First-principles data

compound, symmetry, case, theory, remark, result
C54-titanium disilicide, -, "diffusion of the Au_Ti-V_Ti complex, path: the lowest for long-range travel along one line", DFT-PBEsol, a rival form or path lies close; not checked against measurements, "lowest principal value of the elastic dipole difference, saddle point minus orientation-averaged ground state (positive = expansive) -0.7 eV; intermediate principal value of the saddle-point elastic dipole tensor relative to the orientation-averaged ground state (positive = expansive) 5.9 eV; largest principal value of the saddle-point elastic dipole tensor relative to the orientationally averaged ground-state dipole tensor (positive for lattice expansion) 18.3 eV"
an O vacancy near the interface of amorphous HfO2 on amorphous In2O3, -, "2.4 Å into the amorphous In2O3 from interface 1, total charge +1, reaction: H in the O vacancy → the vacancy + H on a nearby anion", DFT-r2SCAN, one path at one site in one model; not checked against measurements, activation barrier in the forward direction 1.41 eV
the transition state of the gas-phase reaction CoCp(CO)2 + Si(CH3)(OSiH3)3 → Co(CH3)(CO)2 + Si(OSiH3)3(cyclo[CHCHCHCHCH]), -, "singlet path, step 1 of 2; second reactant: a molecular model of a methyl; surface modeled: a low-k organosilicate", ωB97X-D3(BJ), -, d(Si–C) for the bond formed by the reaction 3.00 Å; Si-C Mayer bond order (bond formed by the reaction) 0.07
lutetium-doped wurtzite GaN (8.33% of cation sites), -, "(0001) growth plane, -1% biaxial strain, one quasi-random Ga44Lu4N48 simulation cell, free of domain walls", DFT (LDA), not checked against measurements, "piezoelectric tensor element e33 0.86 C/m2; piezoelectric tensor element e31 -0.57 C/m2; piezoelectric tensor element e15 -0.36 C/m2; effective piezoelectric stress coefficient e31,f of a clamped film -0.84 C/m2"
cubic diamond (carbon), -, "N_C center, charge 0, spin 1/2, about C3v symmetry, nucleus: C with 4 C at 1.53 to 1.54 Å, 3.73 Å from the atom with the most spin, mean of 3 alike", DD-PBE0 on HSE06 geometries, -, carbon-13 contact hyperfine coupling 12.0 MHz; ¹³C anisotropic hyperfine parameter b (A∥ = a + 2b) 1.11 MHz; Voronoi spin population of the atom 0.009 electrons
solid Sn(C6H11S)4 (C6H11S has SMILES [S-]C1CCCCC1), -, "molecular crystal, space group P42/n, Z = 2 in the primitive cell", rev-vdW-DF2, -, average Sn-S bond distance 2.422 Å; shortest H···H contact between neighboring molecules 2.10 Å; closest intermolecular S···H contact 2.91 Å; closest intermolecular C···H contact 3.01 Å
gas-phase reaction ZnMe2 + NH3 → ZnMe(NH2) + CH4, -, -, r2SCAN-D4//PBE0-D3(BJ), not checked against measurements; the barrier from the reactants' complex may be much higher, "H_TS − ΣH(separated reactants) at 298 K, one step 97.7 kJ mol⁻¹"
polar orthorhombic (Pca21) ZrO2 with Ni on 9.38% of the cation sites and compensating vacancies on 4.69% of the O sites, -, "stress-free, one quasi-random Zr29Ni3O61 cell", r2SCAN+rVV10, -, "Q_Bader(Ni), mean 1.30 e; Q_Bader(Zr), mean 2.68 e; Q_Bader(O), mean -1.34 e"
formation of [Ge(HPO4)(OH)3]⁻ from aqueous [Ge(H2PO4)(OH)3(H2O)] with release of H2O and H⁺, -, "ligand, in any protonation state: phosphate", ωB97M-V/SMD//B3LYP-D4 with 12 explicit outer waters, this method missed its lab check; the method's mean absolute error on like measurements is 1.6 log units, pK_a at 25 °C 4.4; standard reaction free energy ΔG° at 25 °C 24.8 kJ mol⁻¹
reaction MoCp2(NH)* → MoCp2* + NH* on Mo/N-terminated β-Mo2N(001), -, -, harmonic transition-state theory on optB88-vdW//rev-vdW-DF2, "the same calculation in rev-vdW-DF2 missed its lab check on barriers; the barrier may be far too high, as the path may not begin at the reactant's lowest pose", "common logarithm of the rate constant of the back reaction in s⁻¹ per site, at 300 °C and unit coverages 3.5"
gas-phase ion-pair formation e⁻ + disilazane → SiH3NH⁺ (rearranged) + SiH3⁻ + e⁻, -, -, B2GP-PLYP-D3(BJ)//ωB97X-D3(BJ), not checked against measurements, thermodynamic threshold (T = 0 K) 9.16 eV
clean (111) facet of Cu, -, "reaction Hf(NMe2)4 → C8H23HfN4* + H* (by C-H scission; Hf(NMe2)4 = tetrakis(dimethylamido)hafnium) at a full inhibitor layer of HCOOH (bound by HCOOH → CHO2* + ½ H2; 6.7 per nm²), less one molecule per cell,, at a gas pressure of 10 Pa, in a 1.48 nm² simulation cell", transition-state theory on rev-vdW-DF2//r2SCAN+rVV10, "not checked against measurements; an unconfirmed saddle; the inhibitors move aside, over an unknown barrier; with estimated vibrations", Arrhenius E_a of the reaction from the adsorbed state at 250 °C 0.34 eV; log10 of the rate constant from the adsorbed state in s⁻¹ at 250 °C 9.9; log10 of the back-reaction rate constant in s⁻¹ at 250 °C 7.2; log10 of the reactive sticking probability at 250 °C -0.5
"the aqueous conversion of [Cu(SO4)(H2O)3]⁻ (roughly tetrahedral, singlet, ligand bound by 1 sulfuryl O) to [Cu(SO4)(H2O)2]⁻ (T-shaped, singlet, ligand bound by 1 sulfuryl O)", -, "balanced by liquid water; ligand, in any protonation state: sulfate", LC-ωPBE-D3(BJ)/SMD//B3LYP-D4 with no outer waters, not checked against measurements, ΔG°(25 °C) -7.7 kJ mol⁻¹
P substituting for Al at the coincidence interface of NiAl(110) with Ru(0001), -, "substituting on the most open Al site, one solute atom per 0.93 nm², matched at 8:15 surface cells, rotated by 30°, Ru strained by -0.2% and -2.2%", DFT-r2SCAN, "not checked against measurements; an idealized interface, with no sites tried inside the Ru", ΔE_seg from a substitutional site in bulk NiAl (negative = attractive) -0.67 eV
IGZO, "R3m, No. 160", "As_Zn center, ordered host, defect charge +1, carrier scattering of phonons omitted, direction-averaged", r2SCAN + T-matrix and Boltzmann transport, "this method missed its lab check on dopants that give free carriers; the defect's scattering is probably a little low; the real, disordered material conducts heat much less well", "phononic thermal conductivity at 300 K with 1 × 10¹⁷ defects per cubic centimeter 24.7 W/(m·K); κ_ph (T = 300 K, n_def = 1 × 10¹⁸ cm⁻³) 24.6 W/(m·K); lattice heat conductivity for 1 × 10¹⁹ defects per cubic centimeter at 300 K 23.2 W/(m·K); lattice thermal conductivity (LTC) with 1 × 10^20 defects/cm^3 at T = 300 K 17.6 W/(m·K); phonon thermal conductivity at 300 K and a defect density of 1 × 10²¹ cm⁻³ 9.07 W/(m·K)"
the reaction SiCl2CH2CHCH2* → SiClCH2CHCH2* + Cl* on Si-terminated NiSi2(111), -, -, optB88-vdW//rev-vdW-DF2, not checked against measurements, reaction energy at infinite separation of the adsorbed species -0.07 eV